vdW-DF2 run on OH on the bare ZrN(100) surface, molecular adsorption, coverage 0.73 nm⁻² (remark: the program warned about an electronic state) finished: shortest bond from adsorbate O to surface Zr = 2.01 angstrom